Computed values

r2SCAN+rVV10//rev-vdW-DF2 run on EtCpH adsorbed on the Ir(100) surface, EtCpH: 1-ethylcyclopentadiene (remark: the same calculation in rev-vdW-DF2 missed its lab check) finished: E_ads (negative if bound) = -3.57 eV, formation energy referenced to gas-phase CH4 and H2 = 4.46 eV
G0W0@ωB97X-D3(BJ)//ωB97X-D3(BJ) run on gaseous Rh(MeCp)(C4H6), name: (butadiene)(methylcyclopentadienyl)rhodium (remark: not checked against measurements) finished: negative of the energy of occupied level 1 relative to vacuum, counted from the highest, degenerate levels grouped = 7.2 eV, negative of the energy of occupied level 2 relative to vacuum, counted from the highest, degenerate levels grouped = 8.1 eV, negative of the energy of occupied level 3 relative to vacuum, counted from the highest, degenerate levels grouped = 8.2 eV, negative of the energy of occupied level 4 relative to vacuum, counted from the highest, degenerate levels grouped = 8.7 eV, negative of the energy of occupied level 5 relative to vacuum, counted from the highest, degenerate levels grouped = 10.0 eV, negative of the energy of occupied level 6 relative to vacuum, counted from the highest, degenerate levels grouped = 10.3 eV
HSE06 on r2SCAN geometries run on beta-Ga2O3 (C2/m) containing 3.2×10²¹ rhenium atoms per cubic centimeter in place of 8.33% of its gallium atoms, periodic array of neutral dopants, site beside 6 O, at the undoped r2SCAN lattice, no spin-orbit coupling (remark: not checked against measurements) finished: calculated EC − EV of the undoped host = 4.151 eV
DFT (r2SCAN) run on a-In-Ga-O (cation ratio In:Ga = 3:1), O atom (bonded to 3 In and 1 Ga; 3.11 Å from the defect) at interstitial H (charge -1; as a hydroxyl; nearest metals Ga at 2.3 Å, Ga at 2.4 Å, In at 2.8 Å, In at 3.0 Å and In at 3.1 Å) (remark: such values missed their lab check; a learned potential made the glass; it may ionize in a larger cell; metals trap two of the electrons, and in HSE06 such forms are almost never as stable as charge +1) finished: ¹⁷O QCC (C_Q) = 2.21 MHz, ηQ = 0.59
DFT (r2SCAN) run on near-interfacial V_O in an amorphous ZrO2/SiO2 bilayer, both layers amorphous, 0.3 Å into the amorphous SiO2 from interface 2, at a site bonded to 1 Si + 2 Zr (remark: one site in one model; includes a wider rearrangement of the stack; the same calculation in HSE06 missed its lab check) finished: E(+2/0) − EV, with EV of amorphous ZrO2 = 3.47 eV
RPBE run on As1 Ga1 (F-43m, cubic), ordered alloy formed by replacing 1 out of every 8 Ga atoms with Mn, neutral Ga7MnAs8 cell of symmetry F-43m, in tension along [111], other stresses relaxed finished: true stress in tension at 15% strain = 9.42 GPa, true stress in tension at 17.5% strain = 9.25 GPa, true stress in tension at 20% strain = 5.56 GPa
r2SCAN on HSE06 geometries run on monoclinic ZrO2 (P21/c), Te on O's site, charge -1, spin 1/2, on the O site with 3 Zr at a mean 2.09 Å, about C1 symmetry, nucleus: Zr with 7 O at 2.06 to 2.26 Å, 3.22 Å from the atom with the most spin (remark: hardly checked against measurements for such a metal; the orbital term is left out, and may be large; the isotropic part lacks core polarization; in a test radical the isotropic part was over 25% off the all-electron value) finished: Zr-91 spin-dipolar hyperfine constant A_dip (A∥ = A_iso + 2A_dip) = -1.05 MHz
r2SCAN on HSE06 geometries run on monoclinic HfO2, rhodium substituting for hafnium, charge -2, spin 1/2, about C1 symmetry, nucleus: Hf with 7 O at 1.98 to 2.25 Å, 3.25 Å from the atom with the most spin (remark: hardly checked against measurements for such a metal; the isotropic part lacks core polarization) finished: A_iso(¹⁷⁷Hf) = -3.95 MHz, ¹⁷⁷Hf anisotropic hyperfine parameter b (A∥ = a + 2b) = -0.17 MHz
BEEF-vdW on rescaled rev-vdW-DF2 geometries run on migration of the F atom from a deeper site toward the Al-terminated (110) surface of Al3Ti, the most weakly bound atom of an adsorbed layer of 5.7 F atoms/nm² (4 per cell), with the others left on the surface, from its most stable site 2.15 to 5 Å deep to that up to 2.15 Å deep (remark: not checked against measurements; not the effective barrier, as the route passes a lower minimum that would trap the atom) finished: ETS − EIS without zero-point energy = 0.06 eV
RPBE + harmonic transition-state theory on rescaled r2SCAN geometries and vibrations run on C1 W1 (P-6m2, hexagonal), F_i migration, on the way F takes a site of C and pushes that atom out, in the fastest direction, along [001] (remark: not checked against measurements; a lower path may have been missed; most of the impurity would be trapped at vacancies, so a measured diffusivity would be lower) finished: log₁₀ D (D in m²/s) at 100 °C = -49.2, log₁₀ D (D in m²/s) at 400 °C = -29.7, log₁₀ D (D in m²/s) at 800 °C = -20.6, Arrhenius activation energy Ea of diffusion at 400 °C = 3.24 eV, log10 D0 (D0 in m²/s, T = 400 °C) = -5.4
PBEsol on r2SCAN geometries run on C1 Mo1 (P-6m2, hexagonal), cadmium substituting for carbon, rich limits set by the pure elements or spontaneous vacancies, ignoring other compounds (remark: not checked against measurements) finished: defect formation energy of dissolved Cd, Mo-rich chemical potentials, bulk Cd reference = 9.08 eV, defect formation energy of dissolved Cd, C-rich chemical potentials, bulk Cd reference = 9.53 eV
LAK on r2SCAN geometries run on amorphous In-Zn oxide (In:Zn = 5:1), O atom (bonded to 4 In; 2.71 Å from the defect) at interstitial H (charge -1; as a hydroxyl; nearest metals In at 2.4 Å, In at 2.7 Å, In at 2.8 Å, In at 2.8 Å and Zn at 3.2 Å) (remark: such values missed their lab check; a learned potential made the glass; it may ionize in a larger cell; metals trap two of the electrons, and in HSE06 such forms are almost never as stable as charge +1; includes a lasting rearrangement of the glass) finished: ¹⁷O QCC (C_Q) = -1.56 MHz
rev-vdW-DF2//r2SCAN+rVV10 run on otherwise unpassivated GaN(10-10) surface, reaction NH3(g) + CH3* → NH2* + CH4(g) (exchange with a surface group; the molecule's H atom bonds to the surface group's C atom, and the rest of the molecule stays on the surface) at a surface Ga atom, a neighbouring N bears H, 1.32 nm² cell (remark: not checked against measurements; a higher saddle may lie on the way; the barrier may be largely the molecule's release from another site; the saddle covers only a later part of the step) finished: surface reaction barrier from the adsorbed reactant, E_act = 1.47 eV, energy of the transition state above the separated reactants = -0.06 eV
DFT-PBEsol run on polar orthorhombic (Pca21) ZrO2 with Be on 3.12% of the cation sites and compensating vacancies on 1.56% of the O sites, (111) film at +2% biaxial strain, one quasi-random Zr31BeO63 cell, uniform polarization reversal with the polar and spacer layers swapping roles (remark: not checked against measurements) finished: energy difference between the reversed and initial states at fixed dopant positions = -0.8 meV per formula unit, Ps along c (ΔP/2) = 40.3 μC/cm2
hybrid DFT (HSE06) run on wurtzite AlN (P6_3mc, hexagonal), defect pair of beryllium substituting for aluminum and beryllium substituting for aluminum, charge -1, spin 1/2, about Cs symmetry, nucleus: Be with 3 N at 1.71 to 1.73 Å, part of the defect, 2.6 Å from the atom with the most spin finished: ⁹Be Fermi contact parameter = 1.54 MHz, ⁹Be dipolar HFC constant A_dip (A∥ = A_iso + 2A_dip) = -0.67 MHz, beryllium-9 nuclear quadrupole coupling constant (NQCC) = 2.01 MHz, quadrupolar asymmetry parameter ηQ = 0.09, integrated spin magnetization in the atom's Voronoi volume = 0.013 electrons, s-projected spin magnetization within the atom's PAW sphere = -0.001 electrons
r2SCAN+rVV10 run on glassy La2Si2O7, reaction Si-O + H2S → Si-SH + H-O of one molecule with one Si-O bond, at one 1.61 Å bond picked for a low transition state, with the attacked Si bonded to 4 O, and the leaving O to 1 Si and 2 La at angles of 99° and 109° to the bond, in the product (remark: a learned potential made the glass; other bonds change too; the attacked bond doesn't fully break) finished: net atomic charge on the attacked Si (Bader) = 3.15 e, Bader charge on the leaving O atom = -1.50 e, QTAIM charge of the molecule's S atom = -0.62 e, Bader effective charge of the H atom that undergoes transfer = 0.68 e
RPBE on rescaled rev-vdW-DF2 geometries run on atomic nitrogen occupying a subsurface interstice of cobalt/silicon-terminated CoSi(100), the most weakly bound atom of an adsorbed layer of 5.1 N atoms/nm² (4 per cell), with the others left on the surface, most stable site up to 2.15 Å deep (remark: the same calculation in rev-vdW-DF2 missed its lab check on pure metals; magnetic, but relaxed without spin; reference state: metastable, as a structure with two adatoms bonded lies lower) finished: E_rel with respect to N_ads = 0.46 eV
PBEsol on HSE06 geometries run on diamond-cubic Ge, vanadium interstitial, at the measured lattice, charge +2, spin 3/2, about Td symmetry, nucleus: Ge with 4 Ge at 2.45 to 2.52 Å and 1 V at 2.86 Å, 2.86 Å from the atom with the most spin, mean of 6 alike (remark: the isotropic part lacks core polarization) finished: isotropic ⁷³Ge hyperfine constant = -0.02 MHz, b(⁷³Ge) (hyperfine tensor with A∥ = a + 2b) = -1.23 MHz
CCSD(T)//ωB97X-D3(BJ) run on gaseous MoCp(NO), name: (cyclopentadienyl)(nitrosyl)molybdenum (remark: not checked against measurements) finished: vertical detachment energy of the anion = 1.85 eV
transition-state theory on r2SCAN+rVV10 run on bare Au(111), reaction NH3 → NH2* + H* (dissociative adsorption), 1.16 nm² cell (remark: this method missed its lab check on barriers) finished: base-10 logarithm of the rate constant (s⁻¹) at 300 °C, with the adsorbed state as the initial state = -5.1, base-10 logarithm of the rate constant (s⁻¹) at 400 °C, with the adsorbed state as the initial state = -2.5
harmonic transition-state theory on rev-vdW-DF2 run on surface step Rh(acac)(CO)2* → Rh(acac)(CO)* + CO* on Al-precovered Rh(211) (5.6 Al/nm²), 1.78 nm² cell, acac: acetylacetonate (remark: this method missed its lab check on clean surfaces' barriers; it may split as it lands; may be too fast, as any rise to the separated fragments isn't counted) finished: log10(kf/s⁻¹) at 200 °C = 10.7, log10(kf/s⁻¹) at 300 °C = 11.0, log10(kf/s⁻¹) at 400 °C = 11.3
DD-r2SCAN run on 3C-SiC (F-43m, cubic), manganese substituting for silicon, net spin 3 μB at charge 0 and 4 μB at charge -1 finished: ΔQ in the one-dimensional configuration coordinate diagram (0/-1) = 0.72 amu^½ Å, largest atom displacement on changing charge state, 0/-1 = 0.08 Å
DFT (r2SCAN) run on a-In-Ga-O (cation ratio In:Ga = 1:1), O atom (bonded to 3 Ga; 3.10 Å from the defect) at interstitial H (charge +1; as a hydroxyl; nearest metals Ga at 2.3 Å, Ga at 2.5 Å, In at 2.7 Å, In at 2.8 Å and Ga at 3.3 Å) (remark: not checked against measurements; a learned potential made the glass; includes a lasting rearrangement of the glass; without the cell's charged background, about 0.2 eV higher per unit of positive charge; with the core hole its sign may differ) finished: initial-state O 1s core-level shift (CLS) from the mean O binding energy in the defect-free film = -0.09 eV, initial-state O 1s core-level binding energy shift relative to the same atom in the defect-free structure = 0.10 eV
r2SCAN on r2SCAN+rVV10 geometries run on distorted, bare (100) slab of cubic TaN, surface Ta atom (bonded to 5 N, and to O of the adsorbate; 0.6 Å below the adsorbate-free surface's top heavy atom) beside intact adsorbed AlMe2(OiPr), coverage 0.65 per nm² (remark: the thin slab distorts; the surface is metastable, as it has a lower form) finished: net Bader charge of the tantalum atom in the ground state = 1.84 e, Q_Bader of Ta (final state, incl. core-hole charge) = 1.33 e